Simulation summary

| compound | space group | method | remark | result |
|---|---|---|---|---|
| Ni3Sn(PO4)4 | Pm, #6 | r²SCAN+U | - | electron occupation of the 3p subshell per phosphorus atom 1.0; mean energy of the filled phosphorus 3p states measured from the Fermi level -5.50 eV; electron occupation of the 2p subshell per oxygen atom 5.0; mean energy of the filled oxygen 2p states measured from the Fermi level -3.39 eV |
| Ni2Pt9Zn | P4/mmm | r²SCAN | - | mean Bader basin volume V_Bader of Ni 9.9 Å^3; mean Bader basin volume V_Bader of Pt 16.0 Å^3; mean Bader basin volume V_Bader of Zn 9.6 Å^3 |
| Y2Pd6P | Fm-3m, #225 | r²SCAN | - | imaginary dielectric function ε_2 (interband only) at 3 eV 11; imaginary dielectric function ε_2 (interband only) at 5 eV 7.0 |
| Mg6ZnMnO8 | P4/mmm, #123 | HSE06 | - | size of the largest magnetic moment inside any manganese atomic sphere 4.16 μ_B |
| LaMgPt | Pnma | r²SCAN | - | width of the photon-energy range with hyperbolic dispersion 0.00 eV; average interband dielectric loss factor ε″ over the 800–2500 nm band 41 |
| SrNiSn2 | Cmcm, #63 | r²SCAN | - | formation enthalpy -0.52 eV per atom |
| ZrNb2Sb | Cmcm, #63 | r²SCAN | metallic, and in good metals electrons carry most of the heat | bulk modulus divided by modulus of rigidity 2.73; longitudinal wave speed c_L 5.17 km s⁻¹; transverse speed of sound 2.56 km s⁻¹; mean sound velocity v_m 2.88 km s⁻¹; characteristic Debye temperature Θ 314 K; minimum lattice thermal conductivity κ_min 0.77 W/mK |
| Ca3Rh2Sb3 | Cmcm, #63 | r²SCAN | - | average QTAIM charge of Ca 1.39 e; average QTAIM charge of Rh -1.05 e; average QTAIM charge of Sb -0.69 e |
| La5Ir2O12 | C2/m, #12 | r²SCAN | - | modulus of elasticity in shear 54.4 GPa; tensile modulus 145 GPa; Poisson's ratio (μ) 0.33; ρ_calc 7.20 g/cm3; bulk modulus −V(∂P/∂V) 139 GPa; universal anisotropic index 0.27 |
| Ca3RhAg | Fmmm, #69 | r²SCAN | - | formation enthalpy -0.31 eV per atom |
| CaIrZnAl | C2/m, #12 | r²SCAN | - | average QTAIM charge of Ca 1.39 e; average QTAIM charge of Ir -2.80 e; average QTAIM charge of Zn -0.04 e; average QTAIM charge of Al 1.45 e |
| Ti6CrSn2 | P-62m, #189 | r²SCAN | - | average QTAIM charge of Ti 0.88 e; average QTAIM charge of Cr -2.03 e; average QTAIM charge of Sn -1.64 e |
| Fe6OF11 | Cm, #8 | r²SCAN+U | - | mean Bader basin volume V_Bader of Fe 9.4 Å^3; mean Bader basin volume V_Bader of O 14.4 Å^3; mean Bader basin volume V_Bader of F 13.2 Å^3 |
| YAu | Pnma, #62 | r²SCAN | - | reflection dip wavelength λ_dip 400 nm; reflectance at the dip 33 % |
| KScGeSe3 | P21/m, #11 | r²SCAN+rVV10 | - | formation enthalpy -1.34 eV per atom |
| GdNi3Al9 | R32, #155 | r²SCAN | - | number of electrons per f.u. not assigned to any atom 0.54 |